First-principles data

Within r²SCAN, the (11-20) trigonal Ti3HfC2As2 surface (space group P3m1, trigonal) (8.0 Å thick layer) is found to have an average nearest-neighbor distance ⟨dNN⟩ of 2.212 Å, a film thickness (nucleus to nucleus) of 7.326 Å and a shortest nearest-neighbor distance of 2.048 Å.
InGa3AsSb3 (space group Pmm2) was studied in GGA-PBEsol, where its volume equals 28.5 Å3/atom.
the (11-20) AlB2-type Zn2Sc surface (4.3 Å thick layer) was studied in r2SCAN+rVV10, where its surface formation energy equals 1.69 J/m².
orthorhombic Ni6Hf5Mg (space group Immm, orthorhombic) was studied in GGA-PBEsol, where its DOS within ~0.4 eV of EF equals 0.738 states/eV per atom.
the (11-20) hexagonal SrHSBr surface (space group P6_3mc, hexagonal) (11.7 Å thick layer) was studied in HSE, where its calculated lowest direct band-gap energy E_dir equals 4.767 eV.
Li4Tl2Al2Se3S5 (space group P1) was studied in SevenNet-0 (machine-learned potential), where its ΔE_mix vs. I-4 Li2TlAlSe4 and I-4 Li2TlAlS4 equals -0.036 meV atom⁻¹.
Substitutional Ru on the Nb site (Ru(Nb)) in trigonal Nb2C (space group P-3m1, trigonal) (1 in every 18 substituted) was studied in HISS, where its DOS within ~0.4 eV of EF equals 0.270 states/eV per atom.
Within GGA-PBEsol, tetragonal InMg2NaSe4 (space group I-42m, tetragonal) (remark: without LO-TO splitting) is found to have a highest-frequency Γ mode without LO–TO splitting of 269 cm^-1.
Within MACE-MPA-0 (machine-learned potential), a neutral S-on-Se antisite (site 1 of 3) in Cd2Hg2SSe3 (space group P3m1) (32-atom cell, from the pure elements) is found to have an E_f of 0.05 eV.
Within GGA-PBEsol, tetragonal Al4PtRh3 (space group P4/mmm, tetragonal) is found to have an E_f of -1.04 eV per atom.
the (001) orthorhombic CuPt3Mn surface (space group Cmcm, orthorhombic) (3.9 Å thick layer) was studied in r²SCAN (remark: not the ground state), where its surface formation energy equals 2.07 J/m².
The neutral Al vacancy (V(Al)) (site 1 of 2) in triclinic Al3Ba2 (space group P-1, triclinic) (simulation box of 30 atoms) was studied in BLYP, where its DOS within ~0.4 eV of EF equals 0.623 states/eV per atom.
Substitutional Pd on the Pt site (Pd(Pt)) (next to 6 Al and 3 Zr) in hexagonal AlPtZr (space group P-62c, hexagonal) (1 in every 12 substituted) was studied in HSE, where its DOS within ~0.4 eV of EF equals 0.299 states/eV per atom.
the (100) orthorhombic Bi5Ba surface (space group Immm, orthorhombic) (5.1 Å thick layer) was studied in WC, where its calculated bandgap equals 0.00 eV.
Within r2SCAN+SOC, Sc3Rh2In3 (space group P-62m) is found to have a DOS within ~0.2 eV of EF of 0.628 states/eV per atom.
Within HSE, Mo substituting for Nb (site 1 of 2) in Hf2Nb3C5 (space group C2/m) (1 in 9) is found to have a DOS within ~0.4 eV of EF of 0.220 states/eV per atom.